Calculated properties

ScTiO (P4/nmm) by r2SCAN meta-GGA → rigidity modulus 76 GPa, Young's modulus (Y) 194 GPa
C11Ta3Ti8 (I4/mmm) by r2SCAN meta-GGA → rigidity modulus 217 GPa, Young's modulus (Y) 519 GPa
PdAl2Se3 (Cc) by r2SCAN meta-GGA → rigidity modulus 17 GPa, Young's modulus (Y) 46 GPa
Ba4O12TiZr3 (Im-3m) by r2SCAN+rVV10 → rigidity modulus 103 GPa, Young's modulus (Y) 256 GPa
Zn2AsCl (I-42d) by r2SCAN+rVV10 → rigidity modulus 14 GPa, Young's modulus (Y) 37 GPa
Gd2LuTiO5N (Cmc21) by r2SCAN meta-GGA → rigidity modulus 65 GPa, Young's modulus (Y) 170 GPa
BaP2Pt3 (C2/m) by r2SCAN meta-GGA → rigidity modulus 31 GPa, Young's modulus (Y) 86 GPa
Al7N6O2Rb (Cmc21) by r2SCAN+rVV10 → rigidity modulus 88 GPa, Young's modulus (Y) 218 GPa
As3In6PSb2 (P1) by r2SCAN+rVV10 → rigidity modulus 27 GPa, Young's modulus (Y) 69 GPa
reedmergnerite (BNaO8Si3) by r2SCAN+rVV10 → rigidity modulus 51 GPa, Young's modulus (Y) 126 GPa
GaO2V (R-3m) by r2SCAN meta-GGA → rigidity modulus 75 GPa, Young's modulus (Y) 186 GPa
C6Ge4Hf12InTl (P-6) by r2SCAN meta-GGA → rigidity modulus 100 GPa, Young's modulus (Y) 246 GPa
As6O25Si5 (P1) by r2SCAN meta-GGA → rigidity modulus 54 GPa, Young's modulus (Y) 130 GPa
CaTa8C8 (Cmmm) by r2SCAN meta-GGA → rigidity modulus 95 GPa, Young's modulus (Y) 237 GPa
Ge3O8Zn2 (Cc) by r2SCAN meta-GGA → rigidity modulus 85 GPa, Young's modulus (Y) 222 GPa
RbNbOBr4 (C2) by r2SCAN+rVV10 → rigidity modulus 13 GPa, Young's modulus (Y) 31 GPa
Ag5As6LiMnO24Sr5 (P1) by r2SCAN meta-GGA → rigidity modulus 29 GPa, Young's modulus (Y) 77 GPa
Ca3CdSe4 (I4/mmm) by r2SCAN+rVV10 → rigidity modulus 35 GPa, Young's modulus (Y) 87 GPa
AuC4Cl3Ta2Ti4 (C2/m) by r2SCAN meta-GGA → rigidity modulus 35 GPa, Young's modulus (Y) 91 GPa
C6GeNd (P6/mmm) by r2SCAN+D4 → rigidity modulus 74 GPa, Young's modulus (Y) 187 GPa
Ac2AlLa2N3 (I4mm) by r2SCAN meta-GGA → rigidity modulus 49 GPa, Young's modulus (Y) 122 GPa
CuNaSe4Y2 (Cmcm) by r2SCAN meta-GGA → rigidity modulus 28 GPa, Young's modulus (Y) 70 GPa
Lu2Ni2O7 (Fd-3m) by r2SCAN meta-GGA → rigidity modulus 125 GPa, Young's modulus (Y) 315 GPa
Co2O6Ru (R-3) by r2SCAN+rVV10 → rigidity modulus 48 GPa, Young's modulus (Y) 120 GPa